DFT-PBEsol predicts that yttrium gallium aluminum nitride (YGaAl2N4) (space group No. 111) (+1.8% shear strain between [110] and [001]) has a theoretical energy gap of 1.81 eV.

HSE06@PBE gives lead bismuth telluride (PbBi4Te7) (space group No. 164) (remark: doubtful: the step to a band edge, which was taken from another method's bands, may not hold here) a theoretical energy gap of 0.59 eV. Experiment gives PbBi4Te7 (P-3m1) a band gap of 0.2 eV.